amorphous InGaZnO_x (In/Ga/Zn molar ratio 10/1/1), O atom (neighbours Ga at 1.88 Å (which has 4 O), In at 2.14 Å (5 O), In at 2.40 Å (6 O)), defect-free quenched configuration #4 by r²SCAN (remark: not checked against measurements; a learned potential made the glass) -> initial-state O 1s core-level binding energy shift relative to the O average in the defect-free film 0.11 eV